crystal & symmetry & system & functional & remark & result \\
\hline
tetragonal La-Co-Al compound LaCoAl6 & P4/mmm, no. 123 & - & r²SCAN-L & - & mean density of states in a window of roughly ±0.2 eV centred on E_F 0.413 states/eV per atom \\
tetragonal Sr2Si3Al5 & P-4m2, no. 115 & constrained to the Sr2Ga3Al5 lattice & r²SCAN+rVV10 & doubtful & mean density of states in a window of roughly ±0.2 eV centred on E_F 0.370 states/eV per atom \\
Ra2YMoO6 & Fm-3m & +1.5% biaxial strain in the (001) plane, other dimensions held & LDA & - & mean density of states in a window of roughly ±0.2 eV centred on E_F 0.376 states/eV per atom \\
hexagonal InSnSb (indium tin antimonide) & P6_3mc, no. 186 & -2.4% axial strain in the [0001] direction & r²SCAN & doubtful & mean density of states in a window of roughly ±0.2 eV centred on E_F 0.359 states/eV per atom \\
cubic Ti-Mo-Nb-Ir compound TiMoNbIr & F-43m, no. 216 & - & PBEsol+SOC & - & mean density of states in a window of roughly ±0.2 eV centred on E_F 0.641 states/eV per atom; average electron speed at the Fermi level 2.666 10⁵ m/s \\
Mg2La3Zn & Cmmm & - & optB88-vdW & - & mean density of states in a window of roughly ±0.2 eV centred on E_F 1.032 states/eV per atom \\
tetragonal AuF (gold fluoride) & I4/mmm, no. 139 & - & r²SCAN+rVV10 & - & mean density of states in a window of roughly ±0.2 eV centred on E_F 0.986 states/eV per atom; average electron speed at the Fermi level 1.871 10⁵ m/s \\
CrTiCoSi & F-43m & on the lattice of CrMnCoSi & r²SCAN & doubtful: a control may not isolate what it is meant to, or may not be quite as described & mean density of states in a window of roughly ±0.2 eV centred on E_F 1.023 states/eV per atom; average electron speed at the Fermi level 1.395 10⁵ m/s; spin polarisation near the Fermi level -99.68 %; maximum site-projected spin moment 0.959 μ_B \\
rhombohedral PtTe (platinum telluride) & R3m, no. 160 & - & TM & - & mean density of states in a window of roughly ±0.2 eV centred on E_F 0.432 states/eV per atom \\
Ir2CoCuAl4 & C222 & - & PBEsol+SOC & - & mean density of states in a window of roughly ±0.2 eV centred on E_F 0.601 states/eV per atom; maximum site-projected spin moment 0.985 μ_B; largest orbital moment magnitude on any atom 0.083 μ_B \\
Hf2NbBi & P4/mmm & on the lattice of Hf2NbSb & rSCAN & - & mean density of states in a window of roughly ±0.2 eV centred on E_F 0.564 states/eV per atom; average electron speed at the Fermi level 4.740 10⁵ m/s \\
tetragonal SnGe3 (tin germanide) & P-4m2, no. 115 & - & LAK & - & mean density of states in a window of roughly ±0.2 eV centred on E_F 0.026 states/eV per atom \\
orthorhombic Hf6TeSe3 & Amm2, no. 38 & constrained to the Ti6TeSe3 lattice & rVV10 & - & mean density of states in a window of roughly ±0.2 eV centred on E_F 0.418 states/eV per atom \\
cubic Hf-Mo-Co compound HfMoCo4 & F-43m, no. 216 & - & LDA & - & mean density of states in a window of roughly ±0.2 eV centred on E_F 1.649 states/eV per atom \\
tetragonal La-Cu-Zn-Al compound LaCuZnAl2 & I-4m2, no. 119 & - & BLYP & - & mean density of states in a window of roughly ±0.2 eV centred on E_F 0.472 states/eV per atom \\
tetragonal Ta-Pd compound TaPd & P4/nmm, no. 129 & +1.5% biaxial strain parallel to (001) & LDA & - & mean density of states in a window of roughly ±0.2 eV centred on E_F 0.594 states/eV per atom; average electron speed at the Fermi level 4.258 10⁵ m/s \\
θ-Ni2Si & P6_3/mmc, no. 194 & - & LDA & - & mean density of states in a window of roughly ±0.2 eV centred on E_F 0.543 states/eV per atom \\
tetragonal BaMg2AgSi (barium magnesium silver silicide) & I4mm, no. 107 & - & r²SCAN+SOC & - & mean density of states in a window of roughly ±0.2 eV centred on E_F 0.414 states/eV per atom \\
trigonal Ga3InN3As & P3m1, no. 156 & - & GGA-PBEsol & - & mean density of states in a window of roughly ±0.2 eV centred on E_F 0.156 states/eV per atom \\
tetragonal HfTa2N (hafnium tantalum nitride) & P4/nmm, no. 129 & - & r²SCAN & - & mean density of states in a window of roughly ±0.2 eV centred on E_F 0.604 states/eV per atom \\
MoSi2-type Ti2Pd & I4/mmm & +0.75% biaxial strain in the (110) plane & r²SCAN+rVV10 & - & mean density of states in a window of roughly ±0.2 eV centred on E_F 0.591 states/eV per atom; average electron speed at the Fermi level 4.414 10⁵ m/s \\
orthorhombic Ta-Nb-Ir compound Ta2NbIr & Ama2, no. 40 & - & r²SCAN & - & mean density of states in a window of roughly ±0.2 eV centred on E_F 0.444 states/eV per atom \\
Na2CuSnCl6 & R3 & - & LDA & - & mean density of states in a window of roughly ±0.2 eV centred on E_F 0.208 states/eV per atom \\
orthorhombic InBSb2 & Pmm2, no. 25 & - & PBEsol+SOC & - & mean density of states in a window of roughly ±0.2 eV centred on E_F 0.418 states/eV per atom \\
C15 HfCr2 & - & - & LDA & - & mean density of states in a window of roughly ±0.2 eV centred on E_F 0.572 states/eV per atom \\
monoclinic ZrTiTe4 (zirconium titanium telluride) & C2/m, no. 12 & pressure: 1 GPa & LDA (VWN) & - & mean density of states in a window of roughly ±0.2 eV centred on E_F 0.409 states/eV per atom \\
orthorhombic AgAlTe2 (silver aluminum telluride) & Pmn2_1, no. 31 & (100) in-plane biaxial strain of +1.6%, no out-of-plane cell relaxation & rev-vdW-DF2 & - & mean density of states in a window of roughly ±0.2 eV centred on E_F 0.037 states/eV per atom; ΔE vs. the undeformed cell 4.559 meV/atom; mean in-plane stress (negative in compression) 1.383 GPa \\
cubic Ti-Os-Ga compound TiOsGa2 & F-43m, no. 216 & - & GGA-PBEsol & - & mean density of states in a window of roughly ±0.2 eV centred on E_F 0.175 states/eV per atom; average electron speed at the Fermi level 2.769 10⁵ m/s \\
orthorhombic Ca-Pd-Ag compound CaPdAg & Imma, no. 74 & - & GGA-PBEsol & - & mean density of states in a window of roughly ±0.2 eV centred on E_F 0.330 states/eV per atom; modulus of rigidity (Hill average) 36.53 GPa; Young's modulus (Voigt–Reuss–Hill average) 96.26 GPa; direction-averaged ω_p 4.542 eV; ⟨ρλ⟩ (orientational average) 17.03 10⁻¹⁶ Ω m²; VRH Poisson's ratio 0.318 \\
antiperovskite Sc3InN & Pm-3m, no. 221 & -1% axial strain in the [111] direction & GGA-PBEsol & - & mean density of states in a window of roughly ±0.2 eV centred on E_F 0.457 states/eV per atom; ΔE vs. the undeformed cell 1.136 meV/atom; uniaxial stress σ (positive in tension) -2.155 GPa \\
tetragonal Y4CNO2 & I4/mmm, no. 139 & - & OFR2 & - & mean density of states in a window of roughly ±0.2 eV centred on E_F 0.184 states/eV per atom \\
tetragonal BaPt2As (barium platinum arsenide) & I-42d, no. 122 & - & LDA & doubtful & mean density of states in a window of roughly ±0.2 eV centred on E_F 0.276 states/eV per atom \\